Calculations on CoHPO<sub>3</sub>·H<sub>2</sub>O in Pca2<sub>1</sub> with r²SCAN+rVV10 yield a net moment of 0.0 μB per atom.

Calculations on LiGe<sub>3</sub>SbTe<sub>5</sub> in R3m with r²SCAN+rVV10 yield a density of 5.96 g/cm³, an energy above competing phases of 33 meV/atom and a cohesive energy of 3.11 eV/atom.

Calculations on Cu2BeSnS4 in I-42m with an optimally tuned hybrid with spin-orbit coupling yield a calculated band gap of 1.3 eV.

With DFT (r2SCAN), we obtain for Ca<sub>2</sub>TiO<sub>4</sub> in I4/mmm a density of 3.69 g/cm³, an energy above competing phases of 44 meV/atom and a cohesive energy of 6.22 eV/atom.